Calculated properties

SmIrSb (Pnma); r²SCAN; mean ε2 over 800–2500 nm (interband only, no Drude term): 22
Sr-Y-Al compound SrY3Al8 (R3m); r²SCAN; mean ε2 over 800–2500 nm (interband only, no Drude term): 35
Nb-Rh-Pt compound Nb2RhPt (P4/mmm); r²SCAN; mean ε2 over 800–2500 nm (interband only, no Drude term): 22
ordered W0.5Mo0.5B (I-4m2); r²SCAN; mean ε2 over 800–2500 nm (interband only, no Drude term): 51